According to r2SCAN+rVV10, BaPbZn2O2S2 (#156) has a volume of 20.1 Å³/atom.

At the PBEsol level, LiAg4 intermetallic (#71) shows a lowest optical phonon at the zone centre (negative if imaginary) of 49.72 cm⁻¹.